## ordered BiSe1.5S0.5 (space group Cm)
rVV10 results
heat of formation: -0.32 eV per atom

## Sb2Ga3P4As (space group R3m)
rSCAN results
remark: doubtful: it includes the strain energy of another functional's geometry
heat of formation: -0.13 eV per atom

## SrN6 (space group Fddd)
PBEsol+D3(BJ) results
heat of formation: -0.57 eV per atom
observed: formation enthalpy = 1.7 kcal/mol

## Ni6InO8 (space group Fm-3m)
DFT-r2SCAN results
heat of formation: -1.19 eV per atom

## Ag2PbMo2O8 (space group R-3m)
DFT-PBEsol results
heat of formation: -1.44 eV per atom

## Rb2NbBr2I4 (space group I4/mmm)
DFT-PBEsol results
heat of formation: -1.23 eV per atom

## In3GaAl2As6 (space group Cm)
DFT-HSE06 results
heat of formation: -0.46 eV per atom

## NbGaF3 (space group Pm-3m)
DFT-r2SCAN results
heat of formation: -1.77 eV per atom

## NiPtCu6 (space group P4/nmm)
DFT-r2SCAN results
heat of formation: -0.06 eV per atom

## CsMg2Pb2As3 (space group Pmmm)
revTPSS results
remark: doubtful: it includes the strain energy of another functional's geometry
heat of formation: -0.28 eV per atom

## ordered Mn8Si0.5Ge0.5 (space group C2/m)
PET-OMat-S (machine-learned potential) results
heat of formation: -0.08 eV per atom

## ordered Zr1.5Ti1.5Pb (space group P-6m2)
DFT-PBEsol results
heat of formation: -0.14 eV per atom

## FeCoGa (space group I4mm)
DFT-HSE06 results
remark: doubtful: it includes the strain energy of another functional's geometry
heat of formation: -0.13 eV per atom

## VTi2C2 (space group P6_3/mmc)
MACE-MPA-0 (machine-learned potential) results
heat of formation: -0.57 eV per atom

## CdSnBr6 (space group R-3)
DFT-r2SCAN results
heat of formation: -0.93 eV per atom

## ordered Hf0.75Ti0.25Se2 (space group R-3m)
HSE06+D3(BJ) results
remark: doubtful: it includes the strain energy of another functional's geometry
heat of formation: -1.44 eV per atom